DFT results

Q: What does r2SCAN+rVV10 give for Mg2PN3(100) (Cmc2_1) with a Hf3Ge2(100) (P4/mbm) overlayer?
A: The shortest film–substrate distance is 2.04 Å and the interface dipole potential step ΔV is 1.25 eV.

Task: estimate the r2SCAN+rVV10 result for lanthanum aluminate (0001) (R-3c) with a ZrNi3(0001) (P6_3/mmc) overlayer.
Answer: shortest film–substrate distance 2.08 Å and interface dipole potential step ΔV 2.25 eV

Task: estimate the r2SCAN+rVV10 result for Pm-3m ScAl3(100) on I41/amd Mg2NF(001).
Answer: shortest film–substrate distance 2.20 Å and interface dipole potential step ΔV 1.44 eV

Q: What does r2SCAN+rVV10 give for gallium oxide (0001) (R-3c) with an aluminum diboride (0001) (P6/mmm) overlayer?
A: The shortest film–substrate distance is 1.87 Å and the interface dipole potential step ΔV is 0.92 eV.

Q: What does r2SCAN+rVV10 give for copper zinc silicon sulfide (010) (Pmn2_1) with a platinum silicide (100) (Pnma) overlayer?
A: The shortest film–substrate distance is 2.22 Å and the interface dipole potential step ΔV is 0.15 eV.

Q: What does r2SCAN+rVV10 give for CaMg2Bi2(10-11) (P-3m1) with a nickel monosilicide (001) (Pnma) overlayer?
A: The shortest film–substrate distance is 2.49 Å and the interface dipole potential step ΔV is 1.34 eV.

Q: What does r2SCAN+rVV10 give for Ba2ZnN2(001) (I4/mmm) with a nickel(II) sulfide (11-20) (R3m) overlayer?
A: The shortest film–substrate distance is 3.17 Å and the interface dipole potential step ΔV is 4.03 eV.

Q: What does r2SCAN+rVV10 give for boron arsenide (110) (F-43m) with a Co2MnAl(110) (Fm-3m) overlayer?
A: The shortest film–substrate distance is 1.95 Å and the interface dipole potential step ΔV is -0.23 eV.